## Y<sub>2</sub>Se<sub>3</sub> (yttrium(III) selenide) in R-3c
r2SCAN results
reciprocal of the direction-averaged inverse hole effective mass: 0.504 m_e

## AcAgOSe in P4/nmm
HLE17 results
reciprocal of the direction-averaged inverse hole effective mass: 0.606 m_e

## LaScCu2O2Te2 in P4mm, tetragonal
MS2 results
remark: doubtful
reciprocal of the direction-averaged inverse hole effective mass: 0.396 m_e

## NaLiMgTe<sub>2</sub> in P3m1
MS1 results
reciprocal of the direction-averaged inverse hole effective mass: 0.709 m_e

## PbB<sub>2</sub>SnO<sub>6</sub> in R-3
PBEsol results
reciprocal of the direction-averaged inverse hole effective mass: 1.836 m_e
Hill-averaged shear modulus G<sub>H</sub>: 47.85 GPa
Hill-averaged Young's modulus: 126.5 GPa
c<sub>11</sub>: 245.4 GPa
c<sub>12</sub>: 93.98 GPa

## Sr<sub>3</sub>PBr<sub>3</sub> in Pm-3m
r2SCAN results
reciprocal of the direction-averaged inverse hole effective mass: 0.454 m_e

## ZrSn2S6 in C2/m
rVV10 results
reciprocal of the direction-averaged inverse hole effective mass: 0.444 m_e

## BaMgC<sub>4</sub> in Cmmm
r2SCAN results
remark: doubtful: two programs disagree under PBEsol
reciprocal of the direction-averaged inverse hole effective mass: 1.355 m_e

## BaPb<sub>3</sub>Ga<sub>4</sub>O<sub>10</sub> in P1
r2SCAN results
remark: doubtful
reciprocal of the direction-averaged inverse hole effective mass: 2.576 m_e

## MgGa<sub>2</sub>SnO<sub>6</sub> in P-3m1
rVV10 results
remark: doubtful: the gap is so narrow that the bands may be inverted
reciprocal of the direction-averaged inverse hole effective mass: 0.707 m_e

## Mg<sub>2</sub>SeI<sub>2</sub> in P-3m1
TM results
reciprocal of the direction-averaged inverse hole effective mass: 0.575 m_e

## KTlH<sub>2</sub>Br<sub>4</sub> in I422
r2SCAN results
reciprocal of the direction-averaged inverse hole effective mass: 0.720 m_e